Computed values

In the lab, In2S3 (β, I41/amd) shows a smallest direct gap of 2.03 eV (300 K, optical). the indium sulfide In2S3 [Cc] was studied in TPSS, where its calculated direct gap E_g,dir equals 1.920 eV.

Within HSE06+D3, C3H3BrN2Se3 [P2_1/m] is found to have a calculated direct gap E_g,dir of 2.293 eV.

Within DD-r2SCANH, AuS2Cl [C2221] (-1% uniaxial strain along [100]) is found to have a calculated direct gap E_g,dir of 2.010 eV and a median energy of optical excitations of 3.584 eV.

Sr2BiSbO6 [R-3] was studied in HSE06, where its calculated direct gap E_g,dir equals 4.081 eV and its hole conductivity effective mass (directional harmonic mean) equals 0.915 m_e.

C5FeO5 [C2/c] (at 4 GPa) was studied in DD-r2SCANH, where its calculated direct gap E_g,dir equals 6.259 eV.

C5H5FIN [P2_1/m] (at 1.5 GPa) was studied in DD-RSH-CAM, where its calculated direct gap E_g,dir equals 4.365 eV.

Within PBEsol, In2Si2O7 [P2_1/c] is found to have a calculated direct gap E_g,dir of 2.831 eV.

Within SCAN+rVV10, the gallium aluminum selenide GaAlSe2 [P-6m2] (on the lattice of GaAlTe2) is found to have a calculated direct gap E_g,dir of 0.505 eV.

Within rVV10, C5BCl2MnO5 [Fdd2] (at 2 GPa) is found to have a calculated direct gap E_g,dir of 3.441 eV.

Within HSE06+D3, Sc2Sb2Se3Te3 [Pm] (at 1 GPa) is found to have a calculated direct gap E_g,dir of 0.727 eV.

the gold tantalum bromide AuTaBr6 [R-3] (at 2 GPa) was studied in mTASK, where its calculated direct gap E_g,dir equals 1.286 eV.

Within B3PW91, BiSF [P4/nmm] (on the lattice of YSF) is found to have a calculated direct gap E_g,dir of 2.569 eV.

the magnesium cadmium zinc telluride Mg2CdZnTe4 [Cm] (-1.5% uniaxial strain along [001], other dimensions held) was studied in TPSSh, where its calculated direct gap E_g,dir equals 2.245 eV.

In experiments on unstrained As2Te3 (monoclinic, C2/m), the band gap is 1.0 eV (0 K). rhombohedral As2Te3 (+0.75% biaxial strain in the (0001) plane) was studied in HSE06+D3, where its calculated direct gap E_g,dir equals 0.360 eV, its strain energy equals 0.897 meV atom⁻¹ and its mean in-plane stress (negative in compression) equals 0.703 GPa.

Within PBE0, SiP2O6F2 [P-3] (-1.5% biaxial strain in the (0001) plane) is found to have a calculated direct gap E_g,dir of 9.568 eV.

the cesium indium hydride Cs2InH5 [P4/mmm] (+2% uniaxial strain along [110]) was studied in BLYP, where its calculated direct gap E_g,dir equals 2.122 eV.